First-principles data

When a neutral vacancy on the molybdenum sublattice (V(Mo)) (next to 6 Se) in Mo3Se7TaTe [Cm, #8] (pure-element reservoirs, 24-atom supercell) is calculated with r2SCAN+rVV10, the energy of formation is 4.15 eV.
When AuBS2 [P2_1, #4] is calculated with mBJ, the directional harmonic mean hole mass ⟨1/mh*⟩⁻¹ is 0.735 mₑ.
When HfSb2Sr [R-3m, #166] is calculated with SCAN+rVV10, the density of electronic states g(E) within roughly 0.4 eV on either side of the Fermi level is 0.214 states/eV per atom.
We ran HSEsol on a neutral vacancy on the iron sublattice (V(Fe)) in FeLaMnSi2 [I-4m2, #119] (supercell of 25 atoms) and found that its density of electronic states g(E) within roughly 0.4 eV on either side of the Fermi level is 0.336 states/eV per atom, its spin polarization near EF is -18.71 %, its total spin magnetic moment of the cell is 30.46 μ_B and its largest single-site spin moment (m_max) is 3.886 μ_B.
We ran HSE on a neutral vacancy on the selenium sublattice (V(Se)) in CuMnSeTe [Cm, #8] (supercell of 32 atoms) and found that its density of electronic states g(E) within roughly 0.4 eV on either side of the Fermi level is 0.384 states/eV per atom, its spin polarization near EF is 2.07 %, its total spin magnetic moment of the cell is 0.429 μ_B and its largest single-site spin moment (m_max) is 4.538 μ_B.
When a sheet of NbWS3Se is calculated with HISS, the density of electronic states g(E) within roughly 0.4 eV on either side of the Fermi level is 0.266 states/eV per atom.
We ran HSE on a neutral scandium antisite on the iridium site (Sc(Ir)) in CuIrSc2 [P4/mmm, #123] (supercell of 32 atoms) and found that its density of electronic states g(E) within roughly 0.4 eV on either side of the Fermi level is 0.476 states/eV per atom.
We ran HSE06@PBE on Ag6AsPO6 [R3] and found that its calculated E_gap is 2.32 eV.
We ran SCAN on the (001) surface plane of Al2GeO5 [Cmcm, #63] (4.7-Å-thick slab) and found that its ionization potential (IP) is 5.93 eV.
When an atomically thin sheet of ordered PdTeSe0.5S0.5 [P3m1, #156] (1 monolayer) is calculated with r2SCAN+D3(BJ), the enthalpy of formation is -0.21 eV per atom.
We ran SCAN+rVV10 on the (010) surface plane of ordered Cd0.8Hg0.2S0.6Te0.4 [Cm, #8] (8.6-Å-thick slab) and found that its ionization potential (IP) is 5.76 eV.
We ran HSE on a neutral vacancy on the niobium sublattice (V(Nb)) in FeNb2PtSn2 [I-42d, #122] (pure-element reservoirs, 24-atom supercell) (remark: doubtful: it includes the strain energy of another functional's geometry) and found that its energy of formation is 0.11 eV.
We ran vdW-DF2 on the (110) surface plane of AuPd3Zn4 [P4/mmm, #123] (6.1-Å-thick slab) and found that its WF is 4.41 eV.
We ran r²SCAN on a neutral vacancy on the platinum sublattice (V(Pt)) (site 1 of 4) in CrPt9Sc2 [P4/mmm, #123] (pure-element reservoirs, 24-atom supercell) and found that its energy of formation is 1.97 eV.
We ran HLE17 on the (010) surface plane of AlAs3BGa [Cm, #8] (7.5-Å-thick slab) and found that its calculated smallest valence-to-conduction band gap at the same k-point is 1.335 eV.
We ran GGA-PBEsol on a neutral chlorine self-interstitial (Cl(i)) in Br2Cl4Cs2Sn [I4/mmm, #139] (supercell of 36 atoms) and found that its calculated HOMO-LUMO gap is 0.590 eV.
We ran HSE on ordered Cs2S0.5Se0.5 [R-3m, #166] and found that its calculated E_gap is 2.72 eV.
We ran rVV10 on MoS5SeTa2 [Cm, #8] and found that its enthalpy of formation is -1.02 eV per atom.
When the (100) surface of PtNi2 [C2/m] (7.7 Å film) is calculated with GGA-PBEsol, the net magnetization is 0.64 μB/atom.
When Si substituting for Al (site 1 of 3) in Sr2MgAu3Al4 [C222] (1 in 12) is calculated with GGA-PBEsol, the density of electronic states g(E) within roughly 0.4 eV on either side of the Fermi level is 0.474 states/eV per atom.
We ran AM05 on As3CsMg2Zn2 [P-4m2, #115] and found that its calculated max. energy gap near EF is 0.992 eV and its calculated HOMO-LUMO gap is 0.992 eV.
We ran OFR2 on GaSn2Y6 [P-62m, #189] and found that its density of electronic states g(E) within roughly 0.2 eV on either side of the Fermi level is 1.512 states/eV per atom.
We ran rev-vdW-DF2 on zirconium substituting for palladium (Zr(Pd)) in pyrite-type PdSe2 (1 in every 8 substituted) and found that its density of electronic states g(E) within roughly 0.4 eV on either side of the Fermi level is 0.630 states/eV per atom.
When niobium substituting for scandium (Nb(Sc)) (next to 4 Ga, 3 Pd and 1 Rh) in Ga2PdRhSc4 [R-3m, #166] (1 in every 16 substituted) is calculated with r²SCAN, the substitution energy E_sub is 1.30 eV.